Calculated properties

* YHfNi in P4/nmm: r2SCAN meta-GGA average interband ε₂ between 800 and 2500 nm 20
* Pt2AuAl2 in P4/mbm, #127: r2SCAN meta-GGA average interband ε₂ between 800 and 2500 nm 27
* Sc5Pt2 in Ibam, #72: r2SCAN meta-GGA average interband ε₂ between 800 and 2500 nm 26
* ScZr2AgN in P4/mmm, #123: r2SCAN meta-GGA average interband ε₂ between 800 and 2500 nm 19
* ordered Sr0.5Ca0.5Au5 in Pmmm, #47: r2SCAN meta-GGA average interband ε₂ between 800 and 2500 nm 15
* SrGaGe3 in P2_1/m, #11: r2SCAN meta-GGA average interband ε₂ between 800 and 2500 nm 11
* YRh4Zn3 in P4/mmm, #123: r2SCAN meta-GGA average interband ε₂ between 800 and 2500 nm 29
* Ti2SbSe6 in C2/m, #12: r2SCAN+rVV10 average interband ε₂ between 800 and 2500 nm 15